SCAN gives tetragonal ordered PbTi0.5Zr0.5O3 (P4mm, tetragonal) (remark: doubtful: it includes the strain energy of another functional's geometry) a formation enthalpy of -2.65 eV atom⁻¹.